Formula & Case & Theory & Remark & O 1s core-level binding energy (CLBE, from the surface's pre-adsorption vacuum level, aligned to one measured peak) [eV] & O 1s CLS relative to the substrate component [eV] & Initial-state contribution to the O 1s core-level shift relative to the substrate peak [eV] & ΔBE_final(O 1s) vs. substrate peak [eV] \\
\hline
amorphous SiO2 with 4.1 OH groups/nm² & surface O atom (bonded to Si, and to Al of the adsorbate; 0.1 Å below the adsorbate-free surface's top heavy atom) beside reacted AlEt3 (split into C4H10Al (on O) and C2H5 (on Si)), θ = 0.69 nm⁻² & r2SCAN ΔSCF on r2SCAN+rVV10 geometries & its lab check passed, but had no case like this; one small patch, and a learned potential made the glass; the surface is metastable, as it has a lower form; other products may be lower & 537.09 & -1.12 & -0.96 & -0.16 \\